First-principles data

Ca2 F6 Sr1 [I4/mmm], (001)-plane biaxial strain: +2% | DFT-PBE | out-of-plane strain ε⊥ for the (001) orientation -1.060 %